Simulation summary

MACE-MPA-0+D3(BJ) (machine-learned potential) predicts that rhombohedral Cu3Mg2SbO6 in R-3c (-2.4% biaxial strain parallel to (10-10), zero out-of-plane strain) has an energy relative to the unstrained cell of 15.26 meV/atom and a mean in-plane stress, positive in tension of -9.122 GPa.
DFT (PBEsol) gives Al8P5Sb3 in Amm2 a bulk modulus of 72 GPa.
HSE06 hybrid DFT gives orthorhombic Mg2Ge3 in Pnnm a calculated band gap of 0.00 eV.
DFT (PBEsol) gives Sc5As4S in I4/mmm a density of states within about 0.2 eV of the Fermi level of 0.235 states/eV per atom, a shear modulus (Hill average) of 61.80 GPa, a Young's modulus (Hill average) of 152.5 GPa, an elastic constant C11 of 170.7 GPa, an elastic constant C12 of 82.95 GPa and an elastic constant C13 of 31.60 GPa.
DFT (PBEsol) predicts that tetragonal AlCoIrMn in P4/nmm has a density of states within about 0.4 eV of the Fermi level of 0.690 states/eV per atom, a spin polarisation near the Fermi level of 77.44 %, a largest spin moment on one atom of 2.977 μB and an energy relative to the F-43m order of 51.03 meV/atom.
HSE06 hybrid DFT predicts that tetragonal Ga2Ag2Y in I4/mmm (cell parameters taken from YAg2Al2) has a calculated band gap of 0.00 eV.
MACE-MPA-0 (machine-learned potential) predicts that Cd5SSe3Te in I4mm has a lowest optical phonon at the zone centre (negative if imaginary) of -33.05 cm⁻¹.
r2SCAN+rVV10 predicts that monoclinic ScSb3Se4Te2 in Cm (-3% uniaxial deformation along [010], cell otherwise fixed) has a calculated smallest direct gap of 0.841 eV.
PBEsol+DMFT predicts that FePtPd3Ir3 in Pmm2 (on the lattice of FePtPd3Ni3) has a calculated band gap of 0.00 eV.
OFR2 predicts that WPt5 in P4/mmm (at 4 GPa) has a density of states within about 0.2 eV of the Fermi level of 1.164 states/eV per atom.
PBEsol+D3 predicts that HgCd3Se2Te2 in R3m (remark: doubtful: it includes the strain energy of another functional's geometry) has an energy of formation of -0.30 eV per atom.
r2SCAN+rVV10 gives PtSSe in P63mc an energy of formation of -0.47 eV per atom.
rVV10 gives monoclinic Au2ClF3 in C2 (+1.8% shear, axes [001] and [010]) a density of states within about 0.2 eV of the Fermi level of 0.401 states/eV per atom, an energy relative to the unstrained cell of 0.005 meV/atom and a shear stress of 0.039 GPa.
HSE06 hybrid DFT predicts that orthorhombic Ga2ZnGd9 in Cmmm has a volume of 29.5 Å³ per atom.
DFT (PBEsol) predicts that tetragonal PtVNb2 in P42/mmc (AFM, alternating (001) planes) has a volume of 15.9 Å³ per atom.
r2SCAN meta-GGA predicts that tetragonal CuEuAs in P4/nmm (remark: doubtful: it includes the strain energy of another functional's geometry) has an energy of formation of -0.88 eV per atom.
DFT (PBEsol) gives monoclinic Lu2C2N4O in C2/c (-1% (001) biaxial strain) an energy relative to the unstrained cell of 2.037 meV/atom and a mean in-plane stress, positive in tension of -2.464 GPa.
r2SCAN meta-GGA predicts that orthorhombic Ge3SeTe2 in Pmmn (uniaxial strain ε = -2.4% along [100]) (remark: doubtful: the gap is so narrow that the bands may be crossed or inverted) has a calculated band gap of 0.10 eV.
WC predicts that tetragonal AlSc5N6 in P4/mmm (remark: doubtful: it includes the strain energy of another functional's geometry) has an energy of formation of -1.94 eV per atom.
HSE06 hybrid DFT gives orthorhombic InScY2N4 in Fmmm a volume of 13.2 Å³ per atom.
r2SCAN meta-GGA gives tetragonal Ga4Ni5Mn in P4/mmm (pressurized to 20 GPa) a volume of 10.9 Å³ per atom.
PET-OMat-S (machine-learned potential) gives tetragonal Pt5Co3 in P4/mmm a volume of 14.0 Å³ per atom.
DFT (PBEsol) predicts that rhombohedral Pd2Co7La3 in R-3m has a density of states within about 0.4 eV of the Fermi level of 1.254 states/eV per atom, a spin polarisation near the Fermi level of -57.84 %, a shear modulus (Hill average) of 17.14 GPa, a Young's modulus (Hill average) of 49.17 GPa, an elastic constant C11 of 172.5 GPa and an elastic constant C12 of 126.4 GPa.
RS-DDH predicts that orthorhombic MgLi2Cl4 in Cmmm (cell parameters taken from Li2MgBr4) has a calculated band gap of 8.32 eV.
DFT (PBEsol) predicts that rhombohedral ZrPbSc2O6 in R3 has a volume of 12.9 Å³ per atom.
PET-OMAD-S (machine-learned potential) predicts that cubic Ba4As2S in Fd-3m (remark: without LO-TO splitting) has a top optical phonon of 167 cm⁻¹.
LDA (VWN) gives wolframite-type TaInO4 a calculated band gap of 3.55 eV.
PET-OMat-S (machine-learned potential) predicts that monoclinic CrSc3N4 in P2/c (remark: not the ground state) has a lowest optical phonon at the zone centre (negative if imaginary) of 180.0 cm⁻¹.
r2SCAN+SOC gives NbVI6 in P-31m a net moment of 0.25 μB per atom.
DFT (PBEsol) gives tetragonal Hg3Zr2Hf in I4/mmm (cell parameters taken from HfZr2Zn3) a calculated band gap of 0.00 eV.
r2SCAN meta-GGA gives hexagonal RhAuSe2 in P63/mmc (+6.75% shear, axes [0001] and [11-20]) an energy relative to the unstrained cell of 3.941 meV/atom and a shear stress of 0.864 GPa.
HSE06+D3(BJ) predicts that monoclinic C12H16CdN2S8 in C2/m (+0.8% (010) biaxial strain) has a mean electron mass of 1.68 electron masses.